compound; symmetry; system; functional; remark; result; experiment
Mg4SSe2Te; Cm; -; DFT-LDA; -; computed smallest direct gap 2.020 eV; -
YScIn2N4; R-3m; -4.5% uniaxial strain along [11-20]; DFT (PBEsol); -; "lowest optical phonon at the zone centre (negative if imaginary) 76.64 cm⁻¹; mean electronic relative permittivity 8.935; long-wavelength refractive index (mean over directions) 2.989"; -
CsLiZnF4; P4/mmm; -; mBJ; -; computed smallest direct gap 7.792 eV; -
La3ReO8; Cmcm; +3.38% shear deformation between [010] and [100]; HSE06@PBE; -; computed smallest direct gap 3.434 eV; -
V6CoCu; P-6m2; -; r2SCAN meta-GGA; doubtful: it includes the strain energy of another functional's geometry; formation energy 0.2 eV per atom; -
MoMnN; P2/c; -; DFT (PBE); -; "density of states within about 0.4 eV of the Fermi level 0.709 states/eV per atom; spin polarisation near the Fermi level 6.34 %; largest spin moment on one atom 2.249 μB; energy relative to the I-4m2 order 0.194 meV/atom"; -
ordered Zr0.6Ti0.4N; C2/m; (100) plane strained biaxially by -4.5%, remaining dimensions unchanged; DFT (PBE); -; "mean distance to the nearest neighbour 2.099 Å; shortest distance from Zr to its first shell of neighbours 2.142 Å; longest distance from Zr to its first shell of neighbours 2.282 Å"; -
Hf3TiO8; I-42m; +1.2% uniaxial strain along [110]; r2SCAN meta-GGA; -; "hole mass (harmonic mean over directions) 1.659 m_e; energy relative to the unstrained cell -0.278 meV/atom; uniaxial stress, positive in tension -0.491 GPa"; -
FeZnTe2; P-4m2; -; r²SCAN+rVV10; doubtful; density of states within about 0.4 eV of the Fermi level 0.461 states/eV per atom; -
lanthanum oxyselenide; P-3m1; -; DFT (PBE); without LO-TO splitting; highest zone-center phonon 374 cm⁻¹; -
HfWO4; P2_1/c; -1% [010] uniaxial strain; MACE-MPA-0 (machine-learned potential); -; volume 13 Å³ per atom; -
InCrO3; R3c; -; HSE06 hybrid DFT; -; computed band gap 3.5 eV; -
KAgBr2; P-3m1; -; PBE+D3(BJ); without LO-TO splitting; highest zone-center phonon 155 cm⁻¹; -
ordered Cd0.25Zn0.75Te; P-4m2; -; r²SCAN+D3(BJ)-ATM; -; computed smallest direct gap 1.600 eV; -
ordered Zn0.25Cd0.75Te; P-43m; under uniaxial strain of -3.6% in the [110] direction, other dimensions fixed; HSE03; -; computed smallest direct gap 1.695 eV; -
ordered Ga0.5Al0.5N; P3m1; -2% equibiaxial strain in (0001); DFT (PBEsol); -; "hole mass (harmonic mean over directions) 0.587 m_e; energy relative to the unstrained cell 12.90 meV/atom; mean in-plane stress, positive in tension -9.606 GPa"; -
GaAlAsSb; R3m; +2% equibiaxial strain in (10-10); DFT (PBE); -; volume 28 Å³ per atom; -
ordered InTe0.5S0.5; Fmmm; +0.5% equibiaxial strain in (001); WC; -; computed band gap 0.0 eV; -
ScTi3Al12; P4mm; -; r2SCAN meta-GGA; -; volume 16 Å³ per atom; -
CoAg3; Pmm2; -1.5% [100] uniaxial strain; PW91; -; magnetic moment 0.4 μB per atom; -
niobium phosphide; I4_1md; -; r2SCAN meta-GGA; -; lowest optical phonon at the zone centre (negative if imaginary) 184.9 cm⁻¹; -
CsTaSe3; P6_3mc; -; DFT (PBE); doubtful: it includes the strain energy of another functional's geometry; formation energy -1.0 eV per atom; -
ordered Sc0.8In0.2N; I4/m; +1% equibiaxial strain in (001); HSE06 hybrid DFT; -; computed smallest direct gap 2.575 eV; -
alpha-Al2S3; P61; -1% biaxial strain in the (0001) plane; HSE06@PBE; -; computed band gap 4.1 eV; unstrained Al2S3 (P61): band gap 4.1 eV